* As2 Pb1 Sn1 (R3m, rhombohedral): DFT-PBE ΔEf 0.10 eV atom⁻¹
* Al3 As1 N1 P1 (Cm, monoclinic): MACE-MPA-0 (machine-learned potential) average volume per atom 17.4 Å^3/atom